DFT results

Calculations on a C dangling bond (backed by three C, a C on a Si site of the top layer) with B in place of the C near the interface of SiO2 on the polar faces of 4H-SiC (model 4) (1.1 Å into the 4H-SiC from interface 1, the Si face, (0001), of 4H-SiC against SiO2) with r2SCAN (remark: one site in one model; shallow levels aren't counted) yield a stable charge across the gap of 4H-SiC of 0.00 e.